First-principles data

Crystal & Symmetry & Case & Functional & Remark & Result & measured \\
\hline
GaP & R-3m & +3.6% biaxial strain in the (0001) plane & HSE06@PBE & - & calculated bandgap 1.33 eV & unstrained GaP (phase not stated): band gap = 2.25 eV (300 K, thermal band gap) \\
NiRbCl₃ & P6₃/mmc & -3% isotropic strain within the (0001) plane & PET-OMat-S (machine-learned potential) & - & E_strain 6.240 meV per atom; mean biaxial stress (tension positive) -1.425 GPa & - \\
ZnO & - & - & DFT (LDA) & - & G_Hill 42.42 GPa; Young's modulus (Voigt–Reuss–Hill average) 117.0 GPa; elastic constant C11 222.0 GPa; elastic constant C12 138.8 GPa; elastic constant C13 124.2 GPa & shear modulus = 45.6 GPa (polycrystal, 298 K, density 5700 kg/m3, read from graph), Young's modulus = 126 GPa (wurtzite, single crystal, average computed from measured stiffnesses), C11 = 207 GPa (hexagonal, single crystal, 293 K, ultrasonic), C12 = 121.1 GPa (single crystal), C13 = 105.1 GPa (single crystal) \\
Lu2PBi & R-3m & - & PBEsol+D3(BJ) & - & calculated bandgap 0.00 eV & - \\
SbNb₂AsO₁₀ & Pm & +2.4% isotropic strain within the (001) plane & DFT-PBE & - & calculated bandgap 0.00 eV & - \\
Mo₅W & C2/m & - & MACE-MPA-0 (machine-learned potential) & - & volume 15.7 Å^3/atom & - \\
RuCoNi2 & F-43m & on the lattice of FeCoNi2 & optB88-vdW & - & magnetic moment 0.81 μ_B/atom & - \\
Bi₃SbTe₆ & - & atomically thin sheet, uniaxial strain ε_xx = +2.4%, x ∥ shortest lattice vector & CHGNet 0.3.0 (machine-learned potential) & - & E_strain 0.585 meV per atom; in-plane uniaxial stress (+ tensile, − compressive) 0.214 N/m & - \\
La2AlGaO6 & R-3 & at 10 GPa & DFT-PBEsol & - & calculated bandgap 4.30 eV & - \\
Sr2CaPb3O9 & Cmmm & on the lattice of Sr2CaRu3O9 & DFT (LDA) & - & average nearest-neighbour interatomic distance 2.045 Å; mean distance between the lead site and the 6 closest atoms 1.937 Å & - \\
HfSrH₆ & C2/m & - & PET-MAD-S 1.6 (machine-learned potential) & without LO-TO splitting & top zone-centre optical mode 1361 cm-1 & - \\
Al₃P₂As & C222 & +1.6% isotropic strain within the (001) plane & HSE06@PBE & - & calculated bandgap 2.01 eV & - \\
Ge₅Si₃C₂ & R3m & - & DFT-PBEsol & - & N(E) within ~0.2 eV of E_F 0.139 states/eV per atom & - \\
In₄P₂AsSb & P-4m2 & -1.5% isotropic strain within the (001) plane & DFT-PBEsol & - & unit-cell edge length a 4.244 Å; c-axis length 12.38 Å; density 5.345 g/cm^3; average nearest-neighbour interatomic distance 2.597 Å; shortest As–X distance (X in the first shell) 2.623 Å; d_max from As to its first coordination shell 2.623 Å & - \\
InCu₃ & Pm-3m & - & DFT (r2SCAN) & - & density 9.147 g/cm^3; average nearest-neighbour interatomic distance 2.696 Å; unit-cell edge length a 3.813 Å; mean distance between the copper site and the 12 closest atoms 2.696 Å & - \\
CdGeAs2 & Aem2 & +1.6% biaxial strain in the (100) plane & DFT (r2SCAN) & - & d_max from Cd to its first coordination shell 2.699 Å; (100) out-of-plane strain -1.097 % & - \\